DFT results

| crystal | space group | functional | plasma energy ħω_p [eV] | root-mean-square Fermi velocity [×10⁵ m/s] | ρλ [×10⁻¹⁶ Ω m²] | ħω_p,min [eV] | ħω_p (max) [eV] | electrical resistivity times electron mean free path (ρ·λ) for transport along the best axis [×10⁻¹⁶ Ω m²] |
|---|---|---|---|---|---|---|---|---|
| orthorhombic Mg2InSn2 | Cmmm, No. 65 | DFT-r2SCAN | 7.80 | 12.2 | 10.5 | 7.21 | 8.58 | 8.96 |